According to r2SCAN, an extra K atom in amorphous TiB2 (relaxed from the largest voids, mean over sites) (remark: a learned potential made the glass) has a net Bader charge on K in the relaxed resting position of 0.57 e, a K Bader volume at the local minimum of 13.1 Å3, a magnetic moment of K at rest (not at a saddle point) of 0 μ_B and a shortest interatomic distance from K after relaxation of 2.44 Å.
At the r2SCAN level, K on W's site in amorphous Ta40W35Si25 (mean over sites) (remark: a learned potential made the glass) shows a q_Bader(K) of 0.42 e, a K Bader volume of 12.8 Å3, a μ(K) of 0 μ_B and a nearest-neighbour distance from K of 2.60 Å.
According to r2SCAN, an extra K atom in amorphous HfO2 (charge +1, mean over cells) (remark: a learned potential made the glass) has an atoms-in-molecules charge of K in the pre-migration state of 0.82 e, a net spin moment at the initial site of the migration path of 0.0 μ_B, a shortest interatomic distance to K in the initial state of migration of 2.47 Å and an elastic strain energy of the glass network at the start of migration of 0.43 eV.
At the r2SCAN level, an K atom dissolved interstitially in amorphous Ru₅₀Ti₅₀ (relaxed from the largest voids, mean over sites) (remark: a learned potential made the glass) shows a net Bader charge on K in the relaxed resting position of 0.50 e, a K Bader volume at the local minimum of 14.8 Å3, a magnetic moment of K at rest (not at a saddle point) of 0 μ_B and a shortest interatomic distance from K after relaxation of 2.64 Å.